{"formula": "bare Ru(0001)", "case": "reaction HfCp2Me2 → Hf(C5H5)Me2* + C5H5* (HfCp2Me2 = bis(cyclopentadienyl)dimethylhafnium), 1.01 nm² cell", "xc": "RPBE//r2SCAN+rVV10", "remark": "r2SCAN+rVV10 missed its lab check on barriers; a higher saddle may lie on the way", "transition-state energy (relative to the separated reactants) [eV]": 1.24}
{"formula": "dehydrated amorphous SiO2 with 1.4 free OH groups per nm² and strained, exposed Si atoms", "case": "reaction HfCl4 → HfCl3* + Cl* at a full inhibitor layer of aniline (bound by aniline → C6H6N* + H*; 1.4 per nm²), less one molecule per cell,, supercell area of 1.45 nm²", "xc": "r2SCAN+rVV10", "remark": "not checked against measurements; one patch of a glass that a learned potential made; the slab has a lower form", "transition-state energy (relative to the separated reactants) [eV]": -0.88, "activation barrier (from the adsorbed state) [eV]": 0.57, "shift of the transition-state energy by the inhibitor (inhibited less uninhibited surface, each at its best site) [eV]": 0.10, "reaction energy (from the separated reactants to the adsorbed products) [eV]": -3.30}
{"formula": "OH-terminated amorphous Al2O3 (7.2 OH nm⁻²)", "case": "reaction [C5H9O2]* + MoO2Cl2 → Cl* + [C5H9O2]MoO2Cl at a full inhibitor layer of pivalic acid (bound by tBuCOOH + OH* → C5H9O2* + H2O; 3.6 per nm²), less one molecule per cell,, supercell area of 1.11 nm²", "xc": "ωB97M-V//r2SCAN+rVV10", "remark": "not checked against measurements; from a constrained structure, not a true saddle; one patch of a glass that a learned potential made; the products lie above the transition state; the slab has a lower form", "transition-state energy (relative to the separated reactants) [eV]": 0.71}
{"formula": "amorphous Si3N4 surface with 4.3 NH2 nm⁻² and 4.3 NH nm⁻²", "case": "reaction N-H* + Mo(MeCp)(CO)2(NO) → N-Mo(CO)2(NO)* + MeCpH (Mo(MeCp)(CO)2(NO) = dicarbonyl(methylcyclopentadienyl)(nitrosyl)molybdenum) at a full inhibitor layer of acetic acid (bound by AcOH + NH2* → C2H3O2* + NH3; 4.3 per nm²), less one molecule per cell,, supercell area of 1.16 nm²", "xc": "optB88-vdW//r2SCAN+rVV10", "remark": "not checked against measurements; its edge-sharing tetrahedra may be unusually reactive; one patch of a glass that a learned potential made; the slab has a lower form", "transition-state energy (relative to the separated reactants) [eV]": 1.27, "activation barrier (from the adsorbed state) [eV]": 2.27, "shift of the transition-state energy by the inhibitor (inhibited less uninhibited surface, each at its best site) [eV]": 0.82, "reaction energy (from the separated reactants to the adsorbed products) [eV]": 0.84, "reaction energy (from the separated reactants to the separated products) [eV]": 0.90}